When pyrochlore Nd₂Pt₂O₇ is calculated with r2SCAN, the 5d-projected electron count per Nd site in the occupied bands is 1.2, the mean energy of the filled neodymium 5d states measured from the valence band edge is -3.76 eV, the 5d-projected electron count per Pt site in the occupied bands is 7.7, the mean energy of the filled platinum 5d states measured from the valence band edge is -3.61 eV, the 2p-projected electron count per O site in the occupied bands is 4.9 and the mean energy of the filled oxygen 2p states measured from the valence band edge is -3.48 eV.
When C₁₀H₈I₂N₂Zn in C2/c is calculated with r2SCAN+rVV10, the shortest H–C bond length is 1.08 Å, the shortest N–C bond length is 1.33 Å, the shortest N–Zn bond length is 2.03 Å and the shortest Zn–I bond length is 2.54 Å.
We ran r2SCAN on YNiRuSi₂ in I4̄m2 and found that its shortest Ni–Si bond length is 2.34 Å, its shortest Ru–Si bond length is 2.34 Å and its shortest Y–Si bond length is 3.06 Å.
When Y₂MgGe₂ in P4/mbm is calculated with r2SCAN, the interband imaginary permittivity ε″ at 0.5 eV is 15, the interband imaginary permittivity ε″ at 0.75 eV is 19, the interband imaginary permittivity ε″ at 1 eV is 17, the interband imaginary permittivity ε″ at 1.25 eV is 14, the interband imaginary permittivity ε″ at 1.5 eV is 14 and the interband imaginary permittivity ε″ at 2 eV is 19.
When AlVW₂O₈ in P2/c is calculated with r2SCAN+U, the B/G is 2.20, the speed of sound (longitudinal) is 6.96 km/s, the v_t is 3.70 km/s, the average sound velocity is 4.14 km/s, the Θ_D is 564 K and the minimum lattice thermal conductivity is 1.7 W m⁻¹ K⁻¹.
When Mg₅Pd₆As in Cmmm is calculated with r2SCAN, the bulk elastic modulus is 110 GPa.
When indium antimonate in P2₁/c is calculated with r2SCAN, the mean Bader atomic volume of indium is 11.6 Å3, the mean Bader atomic volume of antimony is 9.0 Å3 and the mean Bader atomic volume of oxygen is 13.2 Å3.
We ran r2SCAN on CaAlAs in Cmcm and found that its 3p-projected electron count per Al site in the occupied bands is 2.1, its 4s-projected electron count per As site in the occupied bands is 1.6, its occupied As 4s band centre relative to E_F is -11.41 eV, its 4p-projected electron count per As site in the occupied bands is 4.5 and its occupied As 4p band centre relative to E_F is -3.08 eV.